| Formula | Space group | System | Theory | Remark | Result |
|---|---|---|---|---|---|
| Si₀.₇₅Ge₀.₂₅(001) channel strained to Si with HfO₂/SiO₂ as gate dielectric | - | Hf atom (bonded to 6 O at 1.97 to 2.20 Å; 4.9 Å into the amorphous HfO2 from the SiO2/HfO2 interface nearest the channel's upper face) in a stack | PBEsol ΔSCF on HSE06 geometries | atoms' shifts narrowly missed their lab check; one small model of the interface; the alloy is an ordered stand-in; a final state kept from drawing electrons into an empty level; the frozen core made Hf's shifts 21% too large in test molecules | Hf 4f BE shift (reference: mean peak position inside the amorphous HfO₂ film) 0.05 eV; initial-state Hf 4f core-level shift with respect to the average line position inside the a-HfO₂ 0.06 eV; Hf 4f final-state shift vs. the mean BE inside the a-HfO₂ layer -0.01 eV |
| amorphous indium-zinc oxide (1:2 In:Zn) | - | O atom (bonded to 2 In and 2 Zn at 1.90 to 2.18 Å), defect-free quenched configuration #7 | LAK on r²SCAN geometries | such values missed their lab check; a learned potential made the glass | electric quadrupole coupling constant C_Q of the O-17 nucleus 1.31 MHz |
| amorphous indium gallium zinc oxide with an atomic ratio of In:Ga:Zn = 2:3:1 | - | In atom (bonded to 4 O; to 5 O without the defect; 3.43 Å from the defect) at interstitial H (charge +1; as a hydroxyl; nearest metals Ga at 2.4 Å, In at 2.5 Å, Ga at 2.5 Å, Ga at 2.8 Å and Ga at 3.0 Å) | LAK on r²SCAN geometries | such values missed their lab check, which had only other elements; a learned potential made the glass; includes a lasting rearrangement of the glass; the sign means little, as η is near 1 | C_Q(¹¹⁵In) 151 MHz |
| N,N'-dimethylacetamidinate detachment from adsorbed Al(Me-amd)I2 on aluminum-terminated Ni₂Al₃(101̄1), leaving AlI₂* and Me-amd* | - | Me-amd: N,N'-dimethylacetamidinate | RPBE//rev-vdW-DF2 | an adsorbate has partly split; only an estimate, as no saddle converged | E_TS − E_IS, with the adsorbed reactant as initial state 1.24 eV |
| MoP | P-6m2 | Bi migration by the vacancy mechanism, on Mo's site, paired with a vacancy of Mo, rich limits set by the pure elements or spontaneous vacancies, ignoring other compounds | optB86b-vdW on r²SCAN geometries | the same calculation in r2SCAN missed its lab check; a structure wasn't relaxed in its final electronic state; a saddle isn't fully relaxed; an upper bound; diffusion in real samples may be far faster | Mo-rich activation energy for diffusion via equilibrium vacancies 5.73 eV; P-rich activation energy for diffusion via equilibrium vacancies 4.36 eV |
| CO adsorbed on Si-terminated NbSi2(10-12) precovered with 11.7 O per nm² | - | 1.53 nm² cell | rev-vdW-DF2 | the surface itself rearranges; the layer rearranges into a higher form than its reference, and a lower one may exist; the layer has a lower arrangement that the search missed; may include a further rebuilding of the surface | shortest C-Nb distance (adsorbate C, surface Nb) 2.11 Å; d(C–O) in the adsorbate 1.16 Å |
| monoclinic ZrO₂ | P2₁/c, #14 | Ba_Zr, N↑ − N↓ equivalent to 1 μB at q = +1 and 0 μB at q = 0 | HISS | the same atoms are lower as another defect; such barriers missed their lab check, and real ones can be far lower | E_b,n (classical, CC diagram, q = +1 before capture) 2.07 eV; Marcus activation energy for electron capture by the defect in charge state +1 2.12 eV |
| clean Ni(111) | - | ordered monolayer of the carboxylic acid C12H24O2 (R-COOH → RCOO* + ½ H2, R = undecyl), 3.85 molecules/nm², 1 per cell | rev-vdW-DF2 | this kind of calculation missed its lab check | ML thickness (top atom of uncoated substrate to top atom of film, leaving out H) 12.8 Å |